Calculations on O replacing N (O_N) in NbW2CN2 (P-6m2) (1 in every 8 substituted) with PBEsol yield a lattice parameter a of 2.896 angstrom, a lattice parameter c of 8.558 angstrom, an average distance from the impurity site to the 6 nearest atoms of 2.234 angstrom and a ΔV/V (per-atom volumes) of 0.382 %.

Calculations on the (010) surface of HfSiO4 (Cmmm) (6.5 Å film) with SevenNet-0 (machine-learned potential) yield an E_surf of 0.93 J/m2.

With LDA, we obtain for a neutral C-site vacancy (v_C) in VBC (P-6m2) (supercell size: 36 atoms) a mean outward relaxation of the nearest neighbours around the defect of 0.003 angstrom and a maximum host-atom displacement of 0.176 angstrom.

With PET-MAD-S 1.6 (machine-learned potential), we obtain for ordered Hf0.5Ti0.5Si2 (F222) a Hill shear modulus of 94.79 GPa and a Hill-averaged Young's modulus of 229.9 GPa.

With LDA, we obtain for Ag replacing Li (Ag_Li) in LiHg3 (P63/mmc) (1 in every 6 substituted) a lattice parameter a of 6.163 angstrom, a lattice parameter c of 4.718 angstrom, an average distance from the impurity site to the 12 nearest atoms of 3.023 angstrom and a ΔV/V (per-atom volumes) of 0.421 %.

Calculations on a (100) slab of Ga5NP3As (Imm2) (d_slab = 5.6 Å) with r²SCAN yield a VBM depth below vacuum of 5.03 eV.

Calculations on ZnSnTe2 (P4/mmm) with PBEsol yield a Hill shear modulus of 21.43 GPa, a Hill-averaged Young's modulus of 56.62 GPa, a mixing energy relative to SnTe and ZnTe in the Fm-3m structure of 57.96 meV per atom, a Poisson's ratio ν_H in the Hill approximation of 0.321, a longitudinal wave velocity of the polycrystalline aggregate of 3.471 km s⁻¹ and a v_t (polycrystal) of 1.782 km s⁻¹.

Calculations on a (100) slab of CuSeS (Pca21) (d_slab = 9.0 Å) with PBE yield a work function Φ of 5.12 eV.

Calculations on Sn replacing Hf (Sn_Hf) (site 2 of 2) in ordered Hf0.4Zr0.4Ti0.2N (R3m) (1 in every 8 substituted) with r2SCAN+rVV10 yield a mean density of states in a window of roughly ±0.4 eV centred on E_F of 0.329 states/eV per atom.

Calculations on Li4Ag2InBi (R3m) with MACE-MPA-0 (machine-learned potential) yield a Hill shear modulus of 13.78 GPa, a Hill-averaged Young's modulus of 36.60 GPa, an elastic constant C11 of 71.85 GPa, an elastic constant C12 of 23.08 GPa, an elastic constant C13 of 13.23 GPa and an elastic constant C33 of 75.82 GPa.

With PBE, we obtain for a (001) slab of Zr2TiC3 (Immm) (d_slab = 9.7 Å) a work function Φ of 3.04 eV.

Calculations on a neutral Li interstitial (Li_i) in ordered Mg0.8Zn0.2O (R-3m) (supercell size: 40 atoms) with LDA (remark: doubtful) yield a net μ_spin per cell of 0.101 Bohr magnetons and a largest local magnetic moment (spin contribution) of 0.013 Bohr magnetons.